According to DFT-LDA, TiNbRu₂(110) [P4/mmm, no. 123] (8.7 Å thin film) (remark: doubtful) has a DOS within ~0.2 eV of E_F of 0.791 states/eV per atom.

According to GGA-PBE, Na₂TeO [P31m, no. 157] has a lattice parameter along the a axis of 8.051 Å and a lattice parameter c of 5.154 Å.

According to GGA-PBE, the (001) surface of Fe [Fm-3m] (13.6 Å film) (remark: doubtful) has an E_vac − E_F of 4.92 eV. As measured, Fe (bcc, Im-3m) has a work function of 4.68 eV (single crystal, (001) face).

According to revPBE, the (110) surface of Ti2AgIn [P4mm] (4.6 Å film) has an E_vac − E_F of 3.82 eV.

According to GGA-PBEsol, Mo₃FeCo₂B₃ [Amm2, no. 38] has an E_form of -0.43 eV per atom.

According to GGA-PBE, face-centered cubic gold(111) (4.7 Å thin film) (remark: doubtful: it includes the strain energy of another functional's geometry) has a specific surface energy of 0.61 J/m². As measured, Au (fcc, Fm-3m) has a mean surface energy of 1.4 J/m² (solid surface tension).

According to GGA-PBE, the (11-20) surface of silver subfluoride (Ag2F) [P-3m1] (5.9 Å film) (remark: doubtful: it includes the strain energy of another functional's geometry) has a specific surface energy of 0.63 J/m².

According to r2SCAN meta-GGA, MgPt₃N₃F₃ [Pm, no. 6] has a DOS within ~0.4 eV of E_F of 0.304 states/eV per atom.

According to HSEsol, tetragonal indium(II) telluride(100) [I4/mcm, no. 140] (8.6 Å thin film) has an EA of 4.49 eV.

At the HSE06@PBE level, a (010) film of GaAl2P3 (about 12 Å thick ({110} on the underlying cubic axes), with Sb for the outermost P) shows an ionization energy of 4.52 eV.

According to GGA-PBEsol, the (001) surface of CaMgSi (calcium magnesium silicide) [Pnma, no. 62] (12.4 Å thin film) has a specific surface energy of 0.95 J/m².

At the PET-MAD-S 1.6 (machine-learned potential) level, a sheet of Bi2Sb4Se9 (remark: doubtful: the cell and its end members may not have kept one structure) shows a mixing enthalpy ΔH_mix with respect to Bi₂Se₃ and Sb₂Se₃ in the same 2D structure of -3.214 meV per atom.